Computed values

According to DFT-HSE06, a Hf atom (bonded to 7 O at 1.97 to 2.50 Å; 3.4 Å from the defect's centre; 1.0 Å into the amorphous HfO2 from the interface) at interstitial H (charge +1; 1.9 Å into the amorphous Al2O3 from the interface) in a stack of amorphous HfO2 on an amorphous Al2O3 substrate (remark: one small model of the interface) has a Hf IAO charge (ground state) of 1.58 e.
At the DFT-HSE06 level, a Hf atom (bonded to 7 O at 2.02 to 2.34 Å; 4.0 Å into the orthorhombic HfO2 from the interface) in a stack of orthorhombic HfO2(100) on amorphous SiO2 (remark: one small model of the interface) shows a Hf IAO charge (ground state) of 1.54 e.